Simulation summary

When the etch step (*Ge)(*GeH)2GeBr + Br2(g) → (*Ge)(*GeH)GeBr2 + *GeHBr (Br2 breaking the Ge-Ge chain bond) on Ge(110) capped by a monolayer of H, one on each topmost Ge (cell area 1.36 nm²) is calculated with RPBE//r2SCAN+rVV10 (remark: not checked against measurements), the energy change of reaction from isolated reactants to product, best site found is 0.78 eV.
When the Na-Ge pair (Na_{i}–Ge_{Si}) in α-quartz O2Si (charge 0, spin 1/2, about C1 symmetry, nucleus: O with 1 Si at 1.59 Å and 1 Ge at 1.82 Å, 1.82 Å from the atom with the most spin) is calculated with r2SCAN on HSE06 geometries (remark: this charge is never the stable one), the spin-up minus spin-down electron count in the atom's Voronoi cell is 0.170 electrons.